First-principles data

formula  space group  theory  LiNbO3–LiTaO3 mixing energy (R3c endmembers as reference) [meV/atom]
Li2TaNbO6  R3  PBE  2.444